When CsCaTlF<sub>4</sub> (space group I4mm, #107) is calculated with r2SCAN, the calculated density is 5.282 g/cm³, the mean NN distance is 2.397 Å, the cell length a is 4.447 Å, the lattice parameter c is 14.42 Å and the average distance from the Ca site to its 6 nearest neighbors is 2.232 Å.
When InGa<sub>2</sub>AlAs<sub>4</sub> (space group Amm2, #38) is calculated with r²SCAN+D3(BJ)-ATM, the volume per atom is 23.9 Å³/atom.
We ran PBEsol on LiAu<sub>2</sub>SbS<sub>4</sub> (space group I-4, #82) and found that its volume per atom is 22.4 Å³/atom.
We ran PBEsol on MgSn<sub>5</sub> (space group P-62m, #189) (under uniaxial strain of +2.25% in the [0001] direction, other dimensions fixed) (remark: doubtful) and found that its energy difference ΔE with respect to the unstrained lattice is 3.375 meV/atom.
We ran DSH on YTeF (space group P6<sub>3</sub>mc, #186) and found that its calculated minimum direct band gap is 2.713 eV.
We ran HSE12s on RuCuAl<sub>2</sub> (space group Fm-3m, #225) and found that its calculated band gap is 0.00 eV.
We ran HSE12s on Li<sub>2</sub>MgIn (space group Fm-3m, #225) and found that its volume per atom is 18.8 Å³/atom.
We ran LDA on Cd4Zn2S3Se3 (space group P3m1) and found that its reciprocal of the direction-averaged inverse hole effective mass is 0.243 mₑ.